We ran hybrid DFT (HSE06) on nitrogen substituting for oxygen near the interface of amorphous HfO2 on amorphous InGaZn4O7 (0.8 Å into the amorphous InGaZn4O7 from interface 2, at a site bonded to 1 Hf + 1 In + 2 Zn) (remark: one site in one model) and found that its net spin moment of the cell at charge +2 is 1 Bohr magnetons, its N–O bond length, the shortest bond of the N atom, in charge state +2 is 1.349 Å, its intrinsic atomic orbital charge, N atom, q = +2 is -0.45 e and its maximum on-site spin moment from Hirshfeld partitioning, on N, charge state +2 is 0.67 Bohr magnetons.
We ran r2SCAN on HSE06 geometries on an interstitial H atom next to an Y substitutional on Hf in zircon-type HfSiO4 (charge -1, spin 1/2, about C1 symmetry, nucleus: O with 1 Si at 1.65 Å and 2 Hf at 2.13 to 2.20 Å, 2.11 Å from the atom with the most spin) (remark: this charge is never the stable one) and found that its spin density integrated over the atom's Voronoi cell is 0.051 electrons.
When N2* → 2 N* on NH-precovered Ir(211) (9.1 NH/nm²) (1.09 nm² cell) is calculated with r2SCAN+rVV10//rev-vdW-DF2 (remark: the same calculation in rev-vdW-DF2 missed its lab check on clean surfaces' barriers; the layer rearranges into a higher form than its reference, and a lower one may exist; the barrier may be too high, as the path starts above the reactants' lowest state), the forward activation barrier from the adsorbed reactant is 2.49 eV.
We ran r2SCAN+rVV10//rev-vdW-DF2 on CHCC on the Al/Co-terminated (110) surface of CoAl at an initial O coverage of 6.6 atoms nm⁻² (0.91 nm² cell) (remark: the same calculation in rev-vdW-DF2 missed its lab check on clean surfaces; the energy of spin polarization is rev-vdW-DF2's; the slab's lower magnetic state isn't used) and found that its formation energy w.r.t. CH4(g) + H2(g) is 4.31 eV and its ΔE_ads relative to the clean surface (positive = weaker adsorption) is -0.39 eV.
When the band of the antisymmetric deformation of CH3 bonded to C (4 modes per cell) at the reacting site after the step ZnEt* → Zn* + Et* (earlier: ZnEt2 dissociates at its bond to Et) on clean Ru(0001) (1.0 nm² cell) is calculated with DFT (PBEsol) (remark: not checked against measurements; the product may have lower forms), the absolute IR intensity A per cell (E-field perpendicular to the surface) is 5.0 km/mol.
We ran DD-RSH-CAM on an interstitial Ag atom in AlSb (space group F-43m) (remark: the guest may have taken a host atom's site) and found that its r_min(Ag–Al), charge state q = -1 is 2.54 Å.
When Sn (space group I41/amd) (white-tin-type structure, in shear on (010) along [100], other stresses relaxed) is calculated with DFT (r2SCAN), the deformation energy (15.8% strain in shear) is 54.5 meV atom⁻¹, the deformation energy (16.2% strain in shear) is 57.4 meV atom⁻¹, the deformation energy (16.6% strain in shear) is 59.6 meV atom⁻¹ and the deformation energy (17.5% strain in shear) is 64.0 meV atom⁻¹.
When the band of the bend of OH bonded to Si (mixed with the Si-O stretch of OH bonded to Si; motion of the slab's own bonds; 3 modes per cell) at the reacting site after the step O-H* + HfBr4 → O-HfBr3* + HBr on hydroxylated (101) face of α-cristobalite SiO2 with 4.9 OH nm⁻² present as single silanols (1.6 nm² cell) is calculated with rev-vdW-DF2 (remark: such values missed their lab check in r2SCAN+rVV10; the product may have lower forms; less sure, as it couples to atoms that were held), the mean harmonic wavenumber weighted by IR intensity is 856 cm-1.